Computed values

compound  system  method  remark  equilibrium trap charge state with EF at Ev of Si [e]  defect charge state with the Fermi level at the Si conduction band edge [e]
Si dangling bond back-bonded to three O atoms near the Si(001)/SiO2 interface, model 2  2.6 Å into the a-SiO2 from interface 1  HISS  one site in one model; shallow levels aren't counted; its depth differs with its charge  1  0.00